Calculated properties

Nb3Mo2N5 (C2/m); DFT (LDA); electronic density of states near the Fermi level (within about 0.2 eV) 0.497 states/eV per atom
rubidium silver copper bromide (RbAgCuBr4) (I-4m2, No. 119); DFT (r2SCAN); electronic density of states near the Fermi level (within about 0.2 eV) 0.186 states/eV per atom
ordered Ta0.5Nb0.5As0.25P0.75 (Cm, No. 8), (010) in-plane biaxial strain of -1.2%; DFT-PBEsol (remark: doubtful); electronic density of states near the Fermi level (within about 0.2 eV) 0.124 states/eV per atom
lutetium indium aluminum arsenide (LuInAl2As4) (P4/mmm, No. 123); TPSS; electronic density of states near the Fermi level (within about 0.2 eV) 0.311 states/eV per atom
zinc selenide (ZnSe) (Fm-3m, No. 225); DFT (r2SCAN) (remark: doubtful); electronic density of states near the Fermi level (within about 0.2 eV) 0.184 states/eV per atom
Ba2FeNbO6 (P4/mmm); DFT (LDA) (remark: not the ground state); electronic density of states near the Fermi level (within about 0.2 eV) 0.268 states/eV per atom; electron spin polarization in an energy window around EF -40.49 %; maximum atom-resolved spin moment 3.061 μ_B
CrPC (R-3m, No. 166); vdW-DF-cx; electronic density of states near the Fermi level (within about 0.2 eV) 0.675 states/eV per atom
CaZn2PSb (P3m1, No. 156); DFT-PBE; electronic density of states near the Fermi level (within about 0.2 eV) 0.049 states/eV per atom
CrGaF5 (Immm); DFT-PBEsol; electronic density of states near the Fermi level (within about 0.2 eV) 0.174 states/eV per atom; electron spin polarization in an energy window around EF 100 %; maximum atom-resolved spin moment 3.475 μ_B
molybdenum vanadium carbide (MoVC) (P3m1, No. 156); DFT-PBE; electronic density of states near the Fermi level (within about 0.2 eV) 0.499 states/eV per atom; average band velocity magnitude at EF 4.498 10⁵ m/s; directionally averaged bare plasma frequency 4.968 eV; unscreened plasma energy in the basal plane 4.716 eV; intraband plasma frequency ωp (E ∥ c) 5.438 eV; directionally averaged resistivity–mean free path product 9.808 10⁻¹⁶ Ω m²
ordered Sn0.4Si0.6 (C2/m, No. 12), at the lattice parameters of Ge2Si3; DFT-PBEsol; electronic density of states near the Fermi level (within about 0.2 eV) 0.104 states/eV per atom
PdMg intermetallic (Pm-3m, No. 221), at the lattice parameters of PdAl; DFT (r2SCAN); electronic density of states near the Fermi level (within about 0.2 eV) 0.411 states/eV per atom; average band velocity magnitude at EF 8.160 10⁵ m/s
platinum silicide (PtSi) (P2_13, No. 198), at the lattice parameters of CoSi; DFT-PBEsol; electronic density of states near the Fermi level (within about 0.2 eV) 0.242 states/eV per atom
ordered Cs0.5Rb0.5 (P4/mmm, No. 123), (100) in-plane biaxial strain of +1%; DFT (r2SCAN); electronic density of states near the Fermi level (within about 0.2 eV) 0.887 states/eV per atom; average band velocity magnitude at EF 5.059 10⁵ m/s
Ru2CoNi intermetallic (P4/mmm, No. 123), at the lattice parameters of Fe2CoNi; DFT-PBE; electronic density of states near the Fermi level (within about 0.2 eV) 1.446 states/eV per atom; electron spin polarization in an energy window around EF -41.31 %; maximum atom-resolved spin moment 1.407 μ_B
cobalt silver bromide (CoAgBr2) (R3m, No. 160); DFT-PBE; electronic density of states near the Fermi level (within about 0.2 eV) 0.646 states/eV per atom; average band velocity magnitude at EF 1.555 10⁵ m/s; electron spin polarization in an energy window around EF -96.82 %; maximum atom-resolved spin moment 1.864 μ_B
Fe2PtNi intermetallic (Pmmm, No. 47); DFT-PBEsol; electronic density of states near the Fermi level (within about 0.2 eV) 0.620 states/eV per atom; average band velocity magnitude at EF 4.206 10⁵ m/s; electron spin polarization in an energy window around EF -44.71 %; maximum atom-resolved spin moment 2.725 μ_B
platinum germanide (PtGe) (F-43m, No. 216); DFT-PBE; electronic density of states near the Fermi level (within about 0.2 eV) 0.440 states/eV per atom; average band velocity magnitude at EF 9.110 10⁵ m/s; relative energy vs. the Pnma polymorph 271.7 meV per atom
NiAs-type NbS; DFT (r2SCAN); electronic density of states near the Fermi level (within about 0.2 eV) 1.044 states/eV per atom; average band velocity magnitude at EF 3.220 10⁵ m/s; relative energy vs. the P-6m2 polymorph 352.7 meV per atom
AuSn2 intermetallic (I4/mmm, No. 139), (001) in-plane biaxial strain of -3.6%; DFT-PBE (remark: doubtful: the k-mesh, or the interpolation on it, may be too coarse); electronic density of states near the Fermi level (within about 0.2 eV) 0.359 states/eV per atom; average band velocity magnitude at EF 9.407 10⁵ m/s
cobalt nickel boride (CoNi3B2) (Fmm2, No. 42), (001) in-plane biaxial strain of +0.75%; DFT-PBE; electronic density of states near the Fermi level (within about 0.2 eV) 0.717 states/eV per atom; electron spin polarization in an energy window around EF -15.74 %; maximum atom-resolved spin moment 0.744 μ_B; strain energy 1.264 meV per atom; ⟨σ∥⟩ (tension positive) 3.254 GPa
lithium osmium iron nitride (Li2OsFeN6) (R-3, No. 148), at p = 8 GPa; DFT-PBE; electronic density of states near the Fermi level (within about 0.2 eV) 0.569 states/eV per atom; electron spin polarization in an energy window around EF 26.66 %; maximum atom-resolved spin moment 0.792 μ_B
RuAg intermetallic (Cmmm, No. 65); revPBE; electronic density of states near the Fermi level (within about 0.2 eV) 1.197 states/eV per atom; average band velocity magnitude at EF 4.004 10⁵ m/s; electron spin polarization in an energy window around EF 6.71 %; maximum atom-resolved spin moment 0.689 μ_B
Ni2Cu5 intermetallic (R-3m, No. 166), (0001) in-plane biaxial strain of +1.2%; DFT (LDA); electronic density of states near the Fermi level (within about 0.2 eV) 0.534 states/eV per atom; strain energy 3.512 meV per atom; ⟨σ∥⟩ (tension positive) 4.358 GPa
copper gallium selenide (CuGaSe2) (P4/mmm, No. 123); DFT-PBE; electronic density of states near the Fermi level (within about 0.2 eV) 0.403 states/eV per atom; average band velocity magnitude at EF 7.541 10⁵ m/s
titanium tin rhenium selenide (Ti2Sn2ReSe10), atomically thin sheet; DFT (LDA); electronic density of states near the Fermi level (within about 0.2 eV) 0.564 states/eV per atom; maximum atom-resolved spin moment 0.000 μ_B
Ga3SbN4 (Amm2, No. 38), at the lattice parameters of Ga3AlN4; revTPSS; electronic density of states near the Fermi level (within about 0.2 eV) 0.253 states/eV per atom
ordered Hf0.5Ti0.5C (R-3m, No. 166); LAK; electronic density of states near the Fermi level (within about 0.2 eV) 0.117 states/eV per atom
Ti2S3Se, sheet, on the lattice of Mo2S3Se; DFT (LDA) (remark: doubtful); electronic density of states near the Fermi level (within about 0.2 eV) 0.307 states/eV per atom
GaSb (I-4m2); DFT-PBEsol; electronic density of states near the Fermi level (within about 0.2 eV) 0.377 states/eV per atom; average band velocity magnitude at EF 12.36 10⁵ m/s
Ta (Fm-3m, No. 225); DFT-PBE; electronic density of states near the Fermi level (within about 0.2 eV) 1.222 states/eV per atom; average band velocity magnitude at EF 5.538 10⁵ m/s; total energy with respect to the body-centered cubic phase 238.5 meV per atom
AgCo2Ni intermetallic (Pmm2, No. 25); vdW-DF-C09; electronic density of states near the Fermi level (within about 0.2 eV) 1.190 states/eV per atom; average band velocity magnitude at EF 2.304 10⁵ m/s; electron spin polarization in an energy window around EF -71.95 %; maximum atom-resolved spin moment 1.657 μ_B